Calculations on α-quartz SiO2 [P3221] with WC yield a ΔHf of -2.8 eV atom⁻¹. Experimentally, it has a formation enthalpy of -910.7 kJ/mol (alpha quartz, single crystal, 298.15 K).
With vdW-DF-cx, we obtain for AgAlNCl [R3m] a ΔHf of 0.0 eV atom⁻¹.
Calculations on MnFeCO₄ [Pnma] with PBE+U yield a ΔHf of -1.8 eV atom⁻¹.
Calculations on Cs2PbSiO4 [P-3m1] with MACE-MPA-0 (machine-learned potential) yield a ΔHf of -1.1 eV atom⁻¹.